In₄SeS₄ (space group C2/m, No. 12)
functional: r²SCAN+rVV10
magnetization M: 0.00 Bohr magnetons per atom

Mg3CdZn4Si6As12S2 (space group R3)
functional: r²SCANh
magnetization M: 0.00 Bohr magnetons per atom

Pt7Ga (space group Fm-3m)
functional: r²SCAN
magnetization M: 0.00 Bohr magnetons per atom

LiCu2Si3P3S3 (space group P31m)
functional: r²SCAN
magnetization M: 0.00 Bohr magnetons per atom

NiBeSi (space group P4₂/mmc, No. 131)
functional: r²SCAN
magnetization M: 0.00 Bohr magnetons per atom

Li3Bi2Te (space group P4/nmm)
functional: r²SCAN+rVV10
magnetization M: 0.00 Bohr magnetons per atom

LaAuGe (space group P63mc)
functional: r²SCAN
magnetization M: 0.00 Bohr magnetons per atom

Ag₄Au₃Cd₄ (space group Immm, No. 71)
functional: r²SCAN
magnetization M: 0.00 Bohr magnetons per atom

Zn₃SeS₂ (space group Cc, No. 9)
functional: r²SCAN
magnetization M: 0.00 Bohr magnetons per atom

VMn₅Al₂Si₁₀ (space group C2, No. 5)
functional: r²SCAN
magnetization M: 0.00 Bohr magnetons per atom

delafossite AgScO2 (space group R-3m)
functional: HSE06
magnetization M: 0.00 Bohr magnetons per atom

hollandite TiO2 (space group I4/m)
functional: r²SCAN
magnetization M: 0.00 Bohr magnetons per atom

KCuHfTeSe₂ (space group Cmcm, No. 63)
functional: r²SCAN+rVV10
magnetization M: 0.00 Bohr magnetons per atom

CsSnSb (space group P3m1)
functional: r²SCAN
magnetization M: 0.00 Bohr magnetons per atom

LiGa2AsTe2 (space group I-4m2)
functional: r²SCAN+rVV10
magnetization M: 0.00 Bohr magnetons per atom

MgSc₃CrZr₃N₈ (space group P2/m, No. 10)
functional: r²SCAN
remark: the magnetic order is undecided
magnetization M: 0.00 Bohr magnetons per atom